## Bi<sub>2</sub>Ge<sub>2</sub>S<sub>5</sub> [No. 164]
r2SCAN shifted to the HSE06 gap + spin-orbit coupling results
ordinary refractive index at 589 nm: 4.55
refractive index for 589 nm light polarised parallel to the c-axis: 4.76

## SrYbI<sub>4</sub> [No. 10]
r2SCAN shifted to the HSE06 gap + spin-orbit coupling results
refractive index along a* (λ = 589 nm): 1.88
refractive index for 589 nm light polarised parallel to the c-axis: 1.99
index of refraction for b-polarized light (589 nm): 1.99

## Ag<sub>2</sub>Cr<sub>3</sub>NbS<sub>8</sub> [No. 17]
r2SCAN shifted to the HSE06 gap results
refractive index at 589 nm for light polarized along a: 3.12
index of refraction for b-polarized light (589 nm): 3.18
refractive index for 589 nm light polarised parallel to the c-axis: 3.06

## Li<sub>2</sub>H<sub>4</sub>TeO<sub>6</sub> [No. 15]
r2SCAN+rVV10 shifted to the HSE06 gap results
index of refraction for b-polarized light (589 nm): 1.72
refractive index for 589 nm light polarised at an angle of 37° to the a-axis: 1.73
n(589 nm) at 32° from c: 1.75

## Th<sub>4</sub>UO<sub>10</sub> [No. 166]
r2SCAN+U shifted to the HSE06 gap results
ordinary refractive index at 589 nm: 2.13
refractive index for 589 nm light polarised parallel to the c-axis: 2.11

## Mg<sub>3</sub>(PO<sub>4</sub>)<sub>2</sub> [No. 2]
r2SCAN shifted to the HSE06 gap results
refractive index for 589 nm light polarised at an angle of 55° to the a-axis: 1.60
real part of the refractive index at 589 nm with the electric field 12° off the b axis: 1.61
n(589 nm) at 36° from c: 1.61

## Rb<sub>3</sub>HoTm<sub>2</sub>O<sub>6</sub> [No. 12]
r2SCAN shifted to the HSE06 gap results
index of refraction at 589 nm for light polarized perpendicular to the ab-plane: 1.81
index of refraction for b-polarized light (589 nm): 1.87
refractive index at 589 nm for light polarized along a: 1.87

## NaCrGeSe<sub>3</sub> [No. 11]
r2SCAN+rVV10 shifted to the HSE06 gap results
refractive index for 589 nm light polarised at an angle of 32° to the a-axis: 3.06
n(589 nm) at 21° from c: 3.73
index of refraction for b-polarized light (589 nm): 3.97

## C<sub>4</sub>H<sub>10</sub>Cl<sub>2</sub>NOP [No. 14]
r2SCAN+rVV10 shifted to the HSE06 gap results
index of refraction for b-polarized light (589 nm): 1.60
n(589 nm) at 49° from c: 1.64
refractive index for 589 nm light polarised at an angle of 26° to the a-axis: 1.64

## Pr<sub>2</sub>W<sub>2</sub>O<sub>9</sub> [No. 14]
r2SCAN shifted to the HSE06 gap results
n(589 nm) at 45° from c: 2.15
index of refraction for b-polarized light (589 nm): 2.20
refractive index for 589 nm light polarised at an angle of 28° to the a-axis: 2.28

## Zr<sub>3</sub>Ni<sub>4</sub>Sb<sub>2</sub>As<sub>2</sub> [No. 121]
r2SCAN shifted to the HSE06 gap results
ordinary refractive index at 589 nm: 4.80
refractive index for 589 nm light polarised parallel to the c-axis: 4.63

## BaSrCa<sub>2</sub>S<sub>4</sub> [No. 74]
r2SCAN+rVV10 shifted to the HSE06 gap results
refractive index at 589 nm for light polarized along a: 2.21
index of refraction for b-polarized light (589 nm): 2.22
refractive index for 589 nm light polarised parallel to the c-axis: 2.21